First-principles data

Calculations on Hf<sub>3</sub>Mo<sub>2</sub>C<sub>2</sub>N<sub>3</sub> [R3m, rhombohedral] with MACE-MPA-0 (machine-learned potential) yield a G<sub>Hill</sub> of 130.6 GPa, a Hill-averaged Young's modulus of 337.7 GPa, a C<sub>11</sub> of 451.4 GPa, a C<sub>12</sub> of 179.8 GPa, a C<sub>13</sub> of 183.5 GPa and a C<sub>33</sub> of 447.9 GPa.